Calculated properties

dissociation of adsorbed Rh(C$_{2}$H$_{5}$)F$_{5}$ into adsorbed Rh(C$_{2}$H$_{4}$)F$_{5}$ and H on Rh(111)
functional: rev-vdW-DF2
remark: this method missed its lab check; further bonds break past the saddle
activation barrier from the adsorbed reactant: 0.91 eV

monoclinic hafnium oxide (space group P2$_{1}$/c, #14), In–vacancy defect pair (In$_\text{Hf}$–V$_\text{O}$), on O bonded to 3 Hf at 2.08 Å on average, magnetization 1 μB per cell at charge +2 and 0 μB per cell at charge +1
functional: HSE06 + one-dimensional multiphonon theory
remark: the host also self-traps holes; from an extrapolated curve; such values missed their lab check badly, and real capture can be far faster
direct multiphonon capture cross-section at 300 K (hole capture at charge +1): 6.6e-20 cm²
direct multiphonon capture cross-section at 150 K (hole capture at charge +1): 1.8e-22 cm²
direct multiphonon capture cross-section at 450 K (hole capture at charge +1): 9.7e-19 cm²
direct multiphonon capture coefficient at 300 K (hole capture at charge +1): 4.4e-13 cm³/s
activation energy of the capture cross-section near 300 K (hole capture at charge +1): 0.19 eV

β-Si$_{3}$N$_{4}$ (0001) surface without adsorbates, Cl atom (in BCl2; bonded to B) of reacted BCl3 (split into BCl2 (on N and Si) and Cl (on Si)), coverage 0.67 × 10¹⁴ cm⁻²
functional: HSE06 ΔSCF on r2SCAN+rVV10 geometries
remark: not checked against measurements; the surface is metastable, as it has a lower form; other products may be lower
core-level Cl 2p3/2 binding-energy shift (relative to Cl bonded to B in gaseous BCl3): -0.57 eV

In$_{2}$O$_{3}$ in the amorphous phase, In atom (neighbours O at 2.07, 2.09, 2.17, 2.18 and 2.30 Å; nearest metal In at 3.14 Å; 5.12 Å from the defect) at an O vacancy holding one H (charge 0; as H on metal; the missing O was bonded to 3 In; nearest metals In at 1.6 Å, In at 2.1 Å, In at 2.4 Å, In at 3.1 Å and In at 3.8 Å)
functional: HSE06 on r2SCAN geometries
remark: a learned potential made the glass; this form is never the stable one in HSE06
net s spin on the atom (in its PAW sphere): 0.004 electrons
net p spin on the atom (in its PAW sphere): 0.002 electrons
net d spin on the atom (in its PAW sphere): 0.001 electrons

amorphous SiO2 with 4.1 Si-CH3 per nm², C atom (bonded to 3 H and O; C-O 1.43 Å; one of 2 alike) of intact adsorbed Hf(OMe)4, coverage 0.69 per nm²
functional: r2SCAN+rVV10
remark: one small patch, and a learned potential made the glass
bond length C-H: 1.09 Å
height above the adsorbate-free surface's top heavy atom: -1.6 Å

rocksalt-structured GaN with 8.33% of its cation sites taken by Mg and 4.17% by Nb, fully relaxed Ga$_{42}$Mg$_{4}$Nb$_{2}$N$_{48}$ supercell, one special quasi-random structure
functional: r2SCAN+rVV10
remark: this method missed its lab check
energy relative to the wurtzite phase: 717.0 meV per formula unit

ZnO(0001) (wurtzite, hydroxylated, 5.6 bridging OH/nm²), C atom (in C2H6Al; bonded to 3 H and Al; C-Al 1.96 Å) of reacted AlMe2Cl (split into C2H6Al (on O) and Cl (on Zn)), coverage 0.92 × 10¹⁴ cm⁻²
functional: PBEsol ΔSCF on r2SCAN+rVV10 geometries
remark: not checked against measurements; the slab has an unscreened polarization field; other products may be lower
core-level C 1s binding-energy shift (relative to C bonded to 3 H and Al in gaseous AlMe2Cl): -3.56 eV

N2 adsorbed on Ru(0001) precovered with 11.8 F per nm², 1.02 nm² cell
functional: optB88-vdW//rev-vdW-DF2
remark: the same calculation in rev-vdW-DF2 missed its lab check on clean surfaces
adsorption energy (negative if bound): -0.41 eV
change in adsorption energy from the clean surface (positive if weaker): 0.32 eV

rutile tin dioxide (space group P4$_{2}$/mnm, #136), F–vacancy defect pair (F$_\text{O}$–V$_\text{Sn}$), charge -3, atom: F with 2 Sn at 2.04 to 2.08 Å, part of the defect
functional: PBEsol ΔSCF on r2SCAN geometries
remark: such values missed their lab check, which had only other elements
core-level F 1s binding-energy shift (relative to F on O's site at charge +1): -2.13 eV

Ni/Si-terminated NiSi(111) with one Si atom in the outermost plane replaced by As, crystal axes b, a, c in order of increasing length
functional: rev-vdW-DF2
height of As above the clean surface's top atoms: 0.28 Å
displacement of As from the lattice site: 0.30 Å
distance from As to the nearest Ni: 2.39 Å
distance from As to the nearest Si: 2.65 Å
Bader charge of As: -0.06 e
largest displacement of a host atom: 0.05 Å

reduced-density amorphous InGaZnO$_{4}$ (ρ = 5.24 g cm⁻³), In atom (neighbours O at 2.10, 2.14, 2.17, 2.19, 2.25 and 2.33 Å; nearest metal Zn at 3.00 Å), defect-free quenched configuration #2
functional: LAK ΔSCF on r2SCAN geometries
remark: not checked against measurements; a learned potential made the glass
core-level In 3d binding-energy shift (relative to its element's mean in the defect-free film): -0.01 eV

reaction 2 Al(CH3)3(g) + 5 MoO2I2(g) → Mo(s) + 4 MoOI2(g) + 2 AlI(g) + 6 CO(g) + 9 H2(g)
functional: rev-vdW-DF2
remark: this method missed its lab check, putting depositions too far uphill
electronic reaction energy: 20.17 eV
reaction free energy with each gas at 1 bar (200 °C): 9.30 eV
reaction free energy with each gas at 1 bar (300 °C): 7.42 eV
reaction free energy with each gas at 1 bar (400 °C): 5.54 eV

gas-phase reaction Al(N(CH3)2)2(MeCp) → AlH(N(CH3)2)2 + cyclo[C(CH2)CHCHCHCH]
functional: transition-state theory on ωB97M(2)//PBE0-D3(BJ) with Lindemann falloff
remark: the same calculation in ωB97M-V missed its lab check on main-group rates; a bond opens before this saddle, over an unknown barrier
log10 of an upper bound on the rate constant in s⁻¹ (300 °C, in 100 Pa of N2): -6.3

gas-phase dissociative electron attachment e⁻ + Hf(NMe2)2(OH)2 → Hf(NMe2)(OH)2 + NMe2⁻
functional: r2SCAN-D4//ωB97X-D3(BJ)
remark: not checked against measurements
thermochemical threshold energy at 0 K: 3.29 eV

bare Cu(111), ordered monolayer of the thiol C6H6S (R-SH → RS* + ½ H2, R = phenyl), 5.21 molecules per nm², 2 per cell
functional: BEEF-vdW on rev-vdW-DF2 geometries
remark: not checked against measurements
work function of the uncoated surface: 4.99 eV

gas-phase reaction BiH → Bi + H
functional: CCSD(T)//PBE0-D3(BJ)
remark: not checked against measurements; spin-orbit coupling is treated only roughly
bond dissociation enthalpy at 298 K: 206.6 kJ/mol

the aqueous equilibrium [Al(H2O)6]³⁺ + CO3²⁻ ⇌ [Al(HCO3)(OH)(H2O)4]⁺ + H2O, ligand, in any protonation state: carbonate
functional: ωB97M-V/SMD//B3LYP-D4 with 12 explicit outer waters plus a DLPNO-CCSD(T) correction found without them
remark: the same calculation in ωB97M-V/SMD missed its lab check; the method's mean absolute error on like measurements is 2.3 log units
log10 of the binding constant at 25 °C: 10.6

LuNi$_{4}$P$_{2}$ (lutetium nickel phosphide) (space group P4$_{2}$/mnm, #136), structure optimized with r2SCAN
functional: HSE06 + Boltzmann transport with a constant mean free path
remark: the same calculation in r2SCAN missed its lab check
apparent carrier density from the size of the mean Hall coefficient at 295 K: 1.27 ×10²² cm⁻³
Hall mobility at 295 K per nm of mean free path: 3.21 cm²/(V s)

ZB indium arsenide, substitutional Ca impurity at the In site, q = -1, n$_{def}$ = 1 × 10²⁰ cm⁻³, no scattering by free carriers
functional: PBEsol (partly with r2SCAN force constants) + T-matrix and Boltzmann transport
remark: the same calculation in r2SCAN missed its lab check on dopants that give free carriers; the defect's scattering is probably a little low; the host's gap nearly or wholly closes in this functional
mean phonon-defect scattering rate (0.5 THz): 0.74 ns⁻¹
mean phonon-defect scattering rate (1 THz): 80 ns⁻¹
mean phonon-defect scattering rate (1.5 THz): 53 ns⁻¹
mean phonon-defect scattering rate (2 THz): 38 ns⁻¹

the gas-phase reaction RhCp(cod) + H2 → RhH(cod) + CpH, cod: 1,5-cyclooctadiene
functional: ωB97M-V//PBE0-D3(BJ)
remark: not checked against measurements; the saddle lies below the separated products; oxidative addition wasn't searched
activation enthalpy at 298 K (one step, from separated reactants): 160.5 kJ/mol
Gibbs energy of activation at 298 K and 1 bar (one step, from separated reactants): 196 kJ/mol
Gibbs energy of activation at 500 K and 1 bar (one step, from separated reactants): 222 kJ/mol
Gibbs energy of activation at 700 K and 1 bar (one step, from separated reactants): 248 kJ/mol

an isolated pair of neutral Ge and Cs atoms, lowest electronic state found, head-on collision, by centre-of-mass energy
functional: scalar-relativistic LDA
remark: not checked against measurements
distance of closest approach (at 1 eV): 2.194 Å
distance of closest approach (at 3 eV): 2.029 Å
distance of closest approach (at 10 eV): 1.768 Å
distance of closest approach (at 30 eV): 1.491 Å
distance of closest approach (at 100 eV): 1.173 Å
distance of closest approach (at 300 eV): 0.909 Å

reaction Ta((CH3)3CN)(N(CH3)2)3* → Ta(CH3C(CH2)(CH3)N)(N(CH3)2)3* + H* on Si-terminated TaSi2(10-12)
functional: harmonic transition-state theory on optB88-vdW//rev-vdW-DF2
remark: the same calculation in rev-vdW-DF2 missed its lab check on barriers
log10 of the forward rate constant in s⁻¹ (200 °C): -3.5
log10 of the forward rate constant in s⁻¹ (300 °C): -0.9
log10 of the forward rate constant in s⁻¹ (400 °C): 1.0
log10 of the backward rate constant in s⁻¹ (300 °C, per site at unit coverages): -3.0
log10 of the reaction probability per collision from the gas (300 °C): -3.0

monolayer GeS in the SnS structure, relaxed from a polar start
functional: DFT-LDA
remark: not checked against measurements
computed band gap: 1.17 eV

gas-phase reaction Al(CH3)3 + SiH(OSiH3)3 → AlH(CH3)2 + Si(CH3)(OSiH3)3, second reactant: a molecular model of a hydride; surface modeled: silica
functional: ωB97X-D3(BJ)
activation entropy at 298 K and 1 bar (from separated reactants, singlet path): -212.3 J/(mol K)
zero-point contribution to the activation enthalpy (from separated reactants, singlet path): 11.5 kJ/mol

the aqueous half-reaction [RuOF4(H2O)] + 2 e⁻ ⇌ [RuF4(OH)2]²⁻
functional: ωB97M-V/SMD//B3LYP-D4 with no outer waters and a literature proton hydration energy
remark: this method missed its lab check; the method's mean absolute error on like measurements is 0.49 V
standard reduction potential vs SHE: 2.00 V

WSi$_{2}$ (tungsten disilicide) (space group I4/mmm, #139), vacancy-assisted In migration, substitutional on the Si site, paired with V_Si
functional: r²SCAN
Bader charge of In (at the transition state): 0.27 e
magnetic moment of In (at the transition state): 0.0 μB
relaxation volume (at the transition state): 8.8 Å³
shortest In-Si distance (at the transition state): 2.63 Å
shortest In-W distance (at the transition state): 2.68 Å

alpha-gallium oxide (space group R$\bar{3}$c, #167), substitutional Si impurity at the O site
functional: HSE
remark: an unsure finite-size correction; the host's gap may be too narrow
transition level above valence band (+6/+4): 2.60 eV
transition level below conduction band (+6/+4): 2.04 eV

gaseous HCl, p = 10 Pa, p(N$_{2}$) = 100 Pa
functional: unimolecular rate theory on ωB97M(2)//PBE0-D3(BJ)
remark: the same calculation in ωB97M-V missed its lab check on main-group rates
log10 of an upper bound on the total one-step unimolecular decomposition rate in s⁻¹ (100 °C): -52.5
log10 of an upper bound on the total one-step unimolecular decomposition rate in s⁻¹ (200 °C): -40.0
log10 of an upper bound on the total one-step unimolecular decomposition rate in s⁻¹ (300 °C): -31.8
log10 of an upper bound on the total one-step unimolecular decomposition rate in s⁻¹ (400 °C): -26.1

gas-phase dissociation BMe2(OSiH3) → BMe2 + SiH3O
functional: PBE0-D3(BJ)//ωB97X-D3(BJ)
remark: not checked against measurements
bond dissociation energy at 0 K: 6.20 eV

•Si≡SiO2 dangling-bond center close to the interface between SiO$_{2}$ and (110)-oriented Si$_{0.75}$Ge$_{0.25}$ biaxially strained to Si, at a depth of 1.4 Å in amorphous SiO$_{2}$ from interface 1
functional: HSE
remark: one site in one model; one charge is only metastable; this method missed its lab check
transition level above valence band of Si0.75Ge0.25 (0/-1): 1.23 eV

gaseous Zn(OSiMe3)2, name: bis(trimethylsiloxo)zinc
functional: ωB97M-V without VV10//ωB97X-D3(BJ)
remark: not checked against measurements
mean static electronic polarizability: 22.5 Å³

coherently strained Ru on Ir(100)
functional: GGA-PBEsol
remark: the same calculation in r2SCAN+rVV10 missed its lab check on wetting
energy per atom to add monolayer 1 from the unstrained bulk metal (negative if it wets): 0.18 eV
energy per atom to add monolayer 2 from the unstrained bulk metal: 0.03 eV
energy per atom to add monolayer 3 from the unstrained bulk metal: 0.14 eV
change in surface energy from the first monolayer, against the bulk metal: 0.40 J/m²
binding energy per atom of the first monolayer against free atoms (positive if bound): 7.59 eV
energy per atom to bury the first monolayer under the substrate's top layer: -0.33 eV